Q: What does RPBE on rescaled r²SCAN geometries give for a C interstitial in NiSi in Pnma (in equilibrium with CH4 and H2 at 1 bar each, compound phases excluded) (remark: not checked against measurements)?
A: The log10 of the solubility in C atoms per host atom (100 °C) is -49.6, the log10 of the solubility in C atoms per host atom (400 °C) is -25.2 and the log10 of the solubility in C atoms per host atom (800 °C) is -13.6.